Simulation summary

Within r²SCAN, the (001) surface of SrPd2Al5 (Immm) is found to have an E_surf of 1.3 J m⁻².

Within r²SCAN, a (331)-oriented intermetallic Zr3Cu2Zn surface (Fd-3m, No. 227) is found to have an E_surf of 1.8 J m⁻².

Within r2SCAN+rVV10, the (110) facet of zirconium selenide (Zr2Se) (Pnnm, No. 58) is found to have an E_surf of 1.6 J m⁻².

a (109)-oriented intermetallic Ni4Pt5 surface (I4/mmm, No. 139) was studied in r2SCAN+rVV10, where its E_surf equals 2.1 J m⁻².

Within r²SCAN, a (0001)-oriented intermetallic LaMgAg surface (P-62m, No. 189) is found to have an E_surf of 0.9 J m⁻².

Within r2SCAN+rVV10, the (112) surface of LaMgGa3 (I-4m2) is found to have an E_surf of 1.0 J m⁻².

a (110)-oriented GaInCuAgTe4 surface (I-4, No. 82) was studied in r2SCAN+rVV10, where its E_surf equals 0.4 J m⁻².

The (100) surface of K2SiAs2 (Ibam) was studied in r²SCAN, where its E_surf equals 0.3 J m⁻².

The (001) facet of calcium gallium nitride (Ca3Ga2N4) (C2/c, No. 15) was studied in r²SCAN, where its E_surf equals 1.2 J m⁻².

The (11-1) facet of sodium zinc oxide (Na2ZnO2) (P21/c, No. 14) was studied in r²SCAN, where its E_surf equals 0.7 J m⁻².

Within r2SCAN+rVV10, the (010) facet of lanthanum nitride (La3N2) (C2/m, No. 12) is found to have an E_surf of 0.9 J m⁻².

Within r2SCAN+U, the (11-21) facet of lithium nickel borate (LiNiBO3) (P-6, No. 174) (remark: may be polar) is found to have an E_surf of 1.1 J m⁻².

The (10-11) facet of strontium lanthanum nickel boride (SrLaNi8B2) (P6/mmm, No. 191) (ISPIN = 1) was studied in GGA-PBEsol, where its E_surf equals 1.8 J m⁻².

Within r²SCAN, the (001) facet of tungsten boride (W4B3) (Pc, No. 7) is found to have an E_surf of 3.0 J m⁻².

Within r²SCAN, the (110) surface of Sr4Ir6O19 (I23) is found to have an E_surf of 1.2 J m⁻².

Within r²SCAN, the (001) facet of neodymium scandium silicide (NdScSi) (I4/mmm, No. 139) is found to have an E_surf of 0.8 J m⁻².

Within r²SCAN, the (021) surface of LaAu4Ge2 (Cmmm) is found to have an E_surf of 0.9 J m⁻².

Within r²SCAN, the (20-1) facet of hafnium oxide (Hf5O2) (C2/c, No. 15) is found to have an E_surf of 2.0 J m⁻².

a (01-12)-oriented Sn2TaNbP6O24 surface (R3, No. 146) was studied in r²SCAN (remark: may be polar), where its E_surf equals 1.0 J m⁻².

The (102) facet of titanium tantalum carbide (Ti2TaC3) (Pnma, No. 62) was studied in r²SCAN, where its E_surf equals 2.0 J m⁻².

The (114) facet of magnesium beryllium tin arsenide (MgBeSn2As4) (I-42m, No. 121) was studied in r2SCAN+rVV10 (remark: may be polar), where its E_surf equals 0.9 J m⁻².

The (011) surface of BaZn2O3 (Immm) (another cut) was studied in r²SCAN (remark: may be polar), where its E_surf equals 2.0 J m⁻².

The (101) facet of strontium plumbate (SrPbO3) (P-1, No. 2) was studied in r²SCAN (remark: perhaps lowered by a distortion), where its E_surf equals 0.7 J m⁻².

The (0001) surface of Ta2N (P-31m) was studied in r²SCAN, where its E_surf equals 2.8 J m⁻².